Cd4Hg2SSe5 in P3m1, Cl substituting for Se (site 5 of 5), 1 in 15 | PW91 (remark: doubtful: it includes the strain energy of another functional's geometry) | substitutional energy -0.2 eV
HgZnS2 in P3m1, Ag-on-Hg substitution (site 3 of 3), 1 out of 9 | revPBE+D3(BJ) (remark: doubtful: it includes the strain energy of another functional's geometry) | substitutional energy 0.8 eV
Cs2Nb2I3Br3 in Amm2, Se-on-I substitution (5-fold site), 1 out of 9 | DFT-PBE (remark: doubtful: it includes the strain energy of another functional's geometry) | substitutional energy 0.4 eV
HfNbAlC in P-3m1, B substituting for C (next to 6 Hf), 1 in 8 | PET-OMAD-S (machine-learned potential) | substitutional energy 1.5 eV
Ba2ZrNbO6 in P4/mmm, F-on-O substitution (next to 2 Nb), 1 out of 24 | SevenNet-0 (machine-learned potential) | substitutional energy 0.6 eV
Si3C in P-4m2, Ga-on-Si substitution (next to 4 Si), +1.2% biaxial strain in the (001) plane, 1/24 doping | PET-OMat-S (machine-learned potential) | substitutional energy 0.6 eV
ScIn2AlN4 in P-42m, Hg-on-Al substitution, 1 out of 4 | DFT-r2SCAN | substitutional energy 6.4 eV
Ge4Si in R-3m, Al-on-Si substitution, 1 out of 14 | r2SCAN+rVV10 (remark: doubtful: it includes the strain energy of another functional's geometry) | substitutional energy 0.1 eV